According to DFT-r2SCAN, Cu substituting for Ni at the (101) twin boundary in MnP-type NiSi (substituting for Ni 1.7 Å from the boundary plane, one solute atom per 1.01 nm²) (remark: not checked against measurements) has a solute segregation energy, referenced to a substitutional site in bulk NiSi (negative values favour segregation) of -0.13 eV.